* SrPbGeO₄ (space group P2₁2₁2₁): r2SCAN+U ΔSCF, scaled to measurement estimated energy of Ce³⁺'s lowest 4f-5d absorption 3.43 eV